Computed values

The etch step (*Si)SiF3 → *SiF + SiF2(g) (SiF2 leaving; once the site has reacted with 2 HF) on hydrogen-terminated silicon (110) with one Si-H bond per top-layer atom (1.25 nm² supercell) was studied in r2SCAN+rVV10 (remark: may include the relief of strain in an etched pit), where its change in the cell's outward dipole (after the step, with any gaseous product gone, from the surface before the step) equals 0.12 e Å. cyclo[C(CHCH3)CHCHCHCH] adsorbed on Al-terminated Ni2Al3(10-11) was studied in detailed balance with unit sticking on RPBE//rev-vdW-DF2 (remark: the same calculation in rev-vdW-DF2 missed its lab check on binding energies), where its log10 of the desorption rate constant in s⁻¹ (200 °C) equals 2.3, its log10 of the desorption rate constant in s⁻¹ (300 °C) equals 5.1 and its log10 of the desorption rate constant in s⁻¹ (400 °C) equals 7.0. The ligand transfer F* + Zn(C2H5)2 → C2H5* + ZnF(C2H5), which hands C2H5 to a top Zr atom (originally bonded to 6 F) on β-ZrF4 (-111) surface (surface unit cell of 1.80 nm²) was studied in ωB97M-V//r2SCAN+rVV10 (remark: not checked against measurements; the product has a lower form), where its reaction energy (from the separated reactants to the separated products) equals 1.93 eV and its desorption energy of the gaseous product equals 2.24 eV. Within optB86b-vdW on r2SCAN geometries, interstitial Mo in TaB2 [P6/mmm] (remark: not checked against measurements; it pushes an atom of B off its site) is found to have a solution energy (against bulk Mo) of 9.20 eV. Within ωB97M-V/C-PCM//B3LYP-D4, NH3-promoted Si–O hydrolysis in water of Si(CH3)2(OH)-OSiH3 (a cluster model of low-k organosilicate glass) (associative attack at 1 molar etchant, with 3 more water molecules included explicitly) (remark: this method missed its lab check; the change with temperature is unreliable) is found to have a log10 of the Eyring rate per bond in s⁻¹ (80 °C, 1 mol/L of etchant) of -1.6. A substitutional gallium impurity at the aluminum site neighboring an aluminum monovacancy in AlN (charge -1, spin 1, about C1 symmetry, nucleus: Al with 4 N at 1.86 to 1.89 Å, 1.89 Å from the atom with the most spin) was studied in DD-PBE0 on HSE06 geometries (remark: the isotropic part lacks core polarization), where its isotropic ²⁷Al hyperfine coupling a equals -12.6 MHz and its axial ²⁷Al hyperfine coupling b (A∥ = a + 2b) equals 0.67 MHz. Within r2SCAN+rVV10, layered hexagonal ZnO doped with 8.33 cat% Co, held flat (relaxed lattice parameters and positions (zero stress), one Zn44Co4O48 SQS, no configurational averaging) is found to have an effective coordination number of Zn of 4.4, a mean bond length of Zn of 2.024 Å, an effective coordination number of Co of 4.5, a mean bond length of Co of 2.025 Å, an effective coordination number of O of 4.4 and a mean bond length of O of 2.024 Å. The recoil ejection of H from the surface of initially bare α-quartz SiO2(0001), closed by siloxane bridges, then modified (added HCl: 3.5 per nm²) (kick along the outward normal to the H atom, which has 1 H-O bond to the surface and is outermost, 1.44 nm² cell at 0 K) was studied in r²SCAN (remark: not checked against measurements), where its frozen-atom removal energy (to take neutral H far away with every atom frozen) equals 5.45 eV. Within transition-state theory on HSE06-D3(BJ)//r2SCAN+rVV10, the ligand transfer F* + SiBr4 → Br* + SiFBr3, which hands Br to a top Li atom (originally bonded to 5 F) on (100) surface of LiF (surface unit cell of 1.18 nm²) (remark: r2SCAN+rVV10 missed its lab check on barriers; the saddle may be that of another motion) is found to have a log10 of the rate of crossing the barrier in s⁻¹ (from the gas at 1 Torr, per free site, 150 °C) of -1.3, a log10 of the rate of crossing the barrier in s⁻¹ (from the gas at 1 Torr, per free site, 250 °C) of -0.9, a log10 of the rate of crossing the barrier in s⁻¹ (from the gas at 1 Torr, per free site, 350 °C) of -0.7, a log10 of the rate constant of crossing the barrier in s⁻¹ (from the adsorbed state, 150 °C) of 1.9, a log10 of the rate constant of crossing the barrier in s⁻¹ (from the adsorbed state, 250 °C) of 3.9 and a log10 of the rate constant of crossing the barrier in s⁻¹ (from the adsorbed state, 350 °C) of 5.2. Within r²SCAN, an O atom (bonded to 2 In and 1 Zn; to 1 In, 1 Ga and 1 Zn without the defect; 2.52 Å from the defect) at an O vacancy with one H 2.7 Å away (charge -1; as H on metal; the missing O was bonded to 1 In, 1 Ga and 1 Zn; the metals nearest to the vacant site are Zn at 1.8 Å, In at 1.8 Å, In at 2.8 Å, In at 2.9 Å and Ga at 3.1 Å) in amorphous multicomponent oxide with In, Ga and Zn cations in a mole ratio of 4:2:3 (remark: such values missed their lab check; a learned potential made the glass; metals trap two of the electrons, and in HSE06 such forms are almost never as stable as charge +1) is found to have a quadrupole coupling C_Q of ¹⁷O of 1.79 MHz and a field-gradient asymmetry η of 0.21. Within LAK ΔSCF on r2SCAN geometries, a Zn atom (neighbours O at 1.98, 2.04, 2.11 and 2.14 Å; H at 1.69 Å; nearest metal In at 2.89 Å; 1.69 Å from the defect) at an O vacancy holding one H (charge -1; as H on metal; the missing O was bonded to 3 In and 1 Zn; nearest metals In at 2.1 Å, In at 2.1 Å, In at 2.4 Å, Zn at 2.4 Å and Zn at 3.0 Å) in amorphous InGaZnO4 (a-InGaZnO4) (remark: not checked against measurements; a learned potential made the glass; it may ionize in a larger cell; metals trap two of the electrons, and in HSE06 such forms are almost never as stable as charge +1; without the cell's charged background, about 0.2 eV higher per unit of positive charge) is found to have a core-level Zn 2p binding-energy shift (relative to its element's mean in the defect-free film) of -0.11 eV. the Ge-O bond-breaking reaction in aqueous etching of Ge silicate by the F⁻ ion (cluster model GeF3-OSi(OH)3) (associative attack at 1 molar etchant, with 3 more water molecules included explicitly) was studied in ωB97M-V/SMD//B3LYP-D4 (remark: this method missed its lab check), where its Gibbs energy barrier at 25 °C (largest rise from the reactants or any minimum reached first) equals 38.0 kJ/mol and its log10 of the Eyring rate per bond in s⁻¹ (25 °C, 1 mol/L of etchant) equals 6.1. Within r2SCAN on r2SCAN+rVV10 geometries, the reaction Hf-O + H2 → Hf-H + H-O of one molecule with one Hf-O bond in non-crystalline Hf2Si2O5N2 (at one representative 2.33 Å Hf–O bond, attacked Hf coordinated by 5 O and 2 N, leaving O by 1 Si and 2 Hf at 87° and 108° to that bond) (remark: barely checked against measurements; a learned potential made the glass; probably about 0.2 eV too low, to judge by coupled cluster on molecules; the search is unsure in glasses with a metal; includes the molecule's move from another atom, where it may react more easily; the attacked bond doesn't fully break) is found to have an activation barrier (from the molecule's lowest state beside the bond) of 1.39 eV. Ni on Y's site in cubic Y2O3 [Ia-3] (charge -2, spin 1/2, on the Y site with 6 O at a mean 2.28 Å, about C1 symmetry, nucleus: Y with 6 O at 2.21 to 2.35 Å, 3.21 Å from the atom with the most spin) was studied in HSE06, where its net spin on the atom (in its Voronoi cell) equals -0.013 electrons, its net s spin on the atom (in its PAW sphere) equals -0.001 electrons, its net p spin on the atom (in its PAW sphere) equals -0.003 electrons, its net d spin on the atom (in its PAW sphere) equals -0.007 electrons and its net f spin on the atom (in its PAW sphere) equals -0.001 electrons. the reaction Ir(CH2CHCH2)3* + H* → Ir(CH2CHCH2)2* + CH3CHCH2* on Ir(100) was studied in optB88-vdW//rev-vdW-DF2 (remark: this method puts whole depositions too far uphill), where its reaction energy (each species adsorbed separately) equals -3.58 eV. Within RPBE, a lone Cr adatom at a square-microfaceted A step on Au(111) is found to have an energy at the step's foot relative to the terrace of -0.668 eV.